Calculated properties

Ni3Ca5SrSi9 (space group Amm2) was studied in r²SCAN, where its mean interatomic distance between strontium and its 9 nearest neighbouring atoms equals 3.175 Å.